Computed values

When AlAs₄LiSi₂ (I-4, No. 82) is calculated with DFT (r2SCAN), the bulk modulus B0 is 66 GPa.
When the (110) surface of Si2ON2 (Cmc21) is calculated with DFT (r2SCAN), the ionisation energy is 6.92 eV.
When CaFe3Ti4O12 (R3) is calculated with r2SCAN+U, the formation enthalpy is -2.78 eV/atom.
When Co₅Hf₄MgSb₅TeTi (P3m1, No. 156) is calculated with DFT (r2SCAN), the bulk modulus B0 is 120 GPa.